Crystal, Space group, System, Theory, Remark, Initial shear modulus [GPa]
lanthanum oxide, "P-3m1, trigonal", "A-type structure, in shear on (0001) along [-12-10], other stresses relaxed", DFT-r2SCAN, "the indices depend on the axes' setting, which may be turned 180° about c from the usual one", 40
nickel monoaluminide, "Pm-3m, cubic", "under (123)[11-1] shear, all other stress components relaxed", DFT-r2SCAN, -, 55
carbon, "Fd-3m, cubic", "under (111)[11-2] shear, all other stress components relaxed", DFT-r2SCAN, -, 525
tungsten, "Im-3m, cubic", "under (001)[100] shear, all other stress components relaxed", DFT-r2SCAN, -, 158
SiC, P63mc, "4H polytype, in shear on (11-20) along [0001], other stresses relaxed", DFT-r2SCAN, -, 173
boron nitride, "F-43m, cubic", "under (111)[-1-12] shear, all other stress components relaxed", DFT-r2SCAN, -, 361
tantalum, "Im-3m, cubic", "under (110)[1-11] shear, all other stress components relaxed", DFT-r2SCAN, -, 56
nickel, "Fm-3m, cubic", "under (110)[1-10] shear, all other stress components relaxed", DFT-PBEsol, -, 68
indium phosphide, "F-43m, cubic", "under (001)[100] shear, all other stress components relaxed", DFT-r2SCAN, -, 46
iridium, "Fm-3m, cubic", "under (001)[110] shear, all other stress components relaxed", DFT-r2SCAN, -, 278
aluminum nitride, "P63mc, hexagonal", "WZ, (11-20)[0001] shear loading, other σ_ij = 0", DFT-r2SCAN, -, 124
gold, "Fm-3m, cubic", "under (111)[-1-12] shear, all other stress components relaxed", DFT-r2SCAN, -, 12.5